DFT results

[HSE06 hybrid DFT] m-hafnium(IV) oxide, Ti interstitial defect (Ti_i), charge +3, spin 1/2, about C1 symmetry, nucleus: O with 1 Ti at 1.95 Å and 3 Hf at 2.13 to 2.23 Å, 1.95 Å from the atom with the most spin: smallest-magnitude principal value of the ¹⁷O hyperfine tensor = 4.48 MHz, ¹⁷O HFC principal value Aii (second largest in magnitude) = 5.00 MHz, ¹⁷O A-tensor eigenvalue of largest magnitude = -15.9 MHz, core-polarization contribution to the ¹⁷O isotropic hyperfine coupling constant = 3.84 MHz
[transition-state theory on r²SCAN+rVV10] clean Mo(110) surface, Mo(CO)6 adsorbed on a full inhibitor layer of C6H6 (bound by C6H6 → C6H5* + ½ H2; 2.6 per nm²), less one molecule per cell,, cell footprint 1.54 nm² (remark: not checked against measurements; the adsorbed molecule has taken so much charge that it has all but reacted; with estimated vibrations): activation energy for molecular desorption from the Arrhenius equation at 250 °C = 4.91 eV, log10 of the desorption prefactor of the molecularly adsorbed species in s⁻¹ at 250 °C = 19.1, log10 of the rate coefficient for molecular desorption in s⁻¹ at 150 °C = -39.4, log10 of the rate coefficient for molecular desorption in s⁻¹ at 250 °C = -28.2, log10 of the rate coefficient for molecular desorption in s⁻¹ at 350 °C = -20.6
[PBEsol on HSE06 geometries] β-trisilicon tetranitride (space group P6_3/m), Ge replacing N (Ge_N), charge +2, spin 1/2, on the N site with 3 Si at a mean 1.73 Å, about C1 symmetry, nucleus: N with 3 Si at 1.71 to 1.74 Å, 2.95 Å from the atom with the most spin (remark: this charge is never the stable one): isotropic ¹⁴N hfcc = 10.8 MHz, nitrogen-14 anisotropic hyperfine parameter (A∥ − a)/2 = 4.06 MHz, ¹⁴N NQCC = -1.58 MHz, spin density integrated over the atom's Voronoi cell = 0.080 electrons
[B3LYP-D4/C-PCM] first transition state in the aqueous cleavage of the Sb-O bond of Sb(OH)2-OSb(OH)2 (a cluster model of the native oxide of a III-V compound of Sb) by HF2⁻, 3 further explicit waters, etchant at 1 mol/L, associative path; at this point: Sb-F forms and H transfer: Sb–O(leaving group) distance = 1.996 angstrom, magnitude of the imaginary vibrational frequency = 60 1/cm, incipient Sb–F bond length = 3.062 angstrom, ∠(forming bond, bond to LG) = 151 degrees
[B2GP-PLYP-D3(BJ)//ωB97X-D3(BJ)] gaseous TiF4(NMe3), name: tetrafluoro(trimethylamine)titanium (remark: not checked against measurements): ionisation energy (vertical) = 10.63 eV, adiabatic IP (cation fragments into a weakly bound complex) = 8.57 eV, vertical first electron affinity = 0.20 eV, adiabatic electron affinity (EA_a) = 1.11 eV, anion vertical detachment energy = 1.89 eV
[r²SCAN+rVV10] otherwise H-covered Si(001)-2×1, with one As atom in the nearest like top site that isn't bonded to the site, reaction Ge2H6(g) → GeH3* + GeH3* (dissociative adsorption) at the two atoms of one dimer (bare Si and bare Si), no H on As, 2.36 nm² cell: zero-point vibrational energy (ZPVE) correction to the adsorption energy of the reactant before it reacts = 0.01 eV, zero-point energy correction to the reaction energy from the separated reactants to the product = 0.03 eV
[r²SCAN+rVV10] organosilicate glass (SiCOH) with CH2 as a quarter of its bridges (modelled as Si32C16O48H32), reaction Si-C + NH3 → Si-NH2 + H-C of one molecule with one Si-C bond, at one 1.87 Å bond picked as typical, with the attacked Si bonded to 2 O and 2 C, and the leaving C to 2 H and 2 Si at angles of 108°, 108° and 120° to the bond, in the product (remark: the glass is a bond-switching model): r(Si_attacked–C_leaving) = 3.13 angstrom, internuclear distance r between the attacked silicon and the nitrogen of the attacking molecule = 1.72 angstrom, distance d(N–H) between the molecule's N and the H being transferred = 2.08 angstrom, C···H distance (leaving atom to transferred atom) = 1.09 angstrom
[r²SCAN-D4//ωB97X-D3(BJ)] the gas-phase dissociative ionization e⁻ + IrS → Ir⁺ + S + 2 e⁻ (remark: not checked against measurements; includes a large, rough spin-orbit shift; a ground state's spin is unsure): thermodynamic threshold energy at 0 K = 13.46 eV
[RPBE on rescaled r²SCAN geometries] osmium (Os) (space group P6_3/mmc), free-standing (0001) slab, 4.1 nm thick,, 19-layer slab (remark: a lower magnetic state may have been missed): Fermi-level DOS per atom = 0.683 states/(eV atom)
[HSE06 on r²SCAN geometries] Te-substituted InAs (F-43m, 3.7% Te occupancy on the As site, 6.6×10²⁰ cm⁻³), periodic impurity array (q = 0), undoped r2SCAN+rVV10 latt. params., w/o SOC (remark: this method missed its lab check; the sampled k-points may miss some valleys): Fermi level relative to the valence band maximum = 1.785 eV, energy upshift ΔE of the fundamental absorption edge = 1.513 eV, conduction-electron optical mass m_opt = 0.233 mₑ, ħω_p = 1.98 eV
[transition-state theory on ωB97M-V//r²SCAN+rVV10] OH-terminated amorphous SiO2 (4.1 OH nm⁻²), reaction Ru(tmm)(CO)3 → Ru(tmm)(CO)2* + CO (Ru(tmm)(CO)3 = tricarbonyl(trimethylenemethane)ruthenium) at a full inhibitor layer of 1,2,4-triazole (bound by triazole + OH* → C2H2N3* + H2O; 3.4 per nm²), less one molecule per cell,, 1.45 nm² supercell, gas pressure 10 Pa (remark: not checked against measurements; one patch of a glass that a learned potential made; the slab has a lower form; with estimated vibrations): lg(r_net / s⁻¹) per site, competing pathways excluded, T = 150 °C = -15.0, lg(r_net / s⁻¹) per site, competing pathways excluded, T = 250 °C = -12.5, lg(r_net / s⁻¹) per site, competing pathways excluded, T = 350 °C = -10.7
[HISS] V_O + Cl near the interface of a-Al2O3 on a-In3GaZn2O8, distance from interface 1 into the amorphous Al2O3: 0.4 Å (remark: one site in one model; a lower structure may be missing; not checked against measurements): reaction energy of passivation with Cl2 as the atomic reservoir, EF at midgap of amorphous In3GaZn2O8 (negative if exothermic) = 0.13 eV, defect passivation energy using HCl precursor, 1/2 H2 released, mid-gap Fermi level of amorphous In3GaZn2O8 (negative = energy released) = 1.15 eV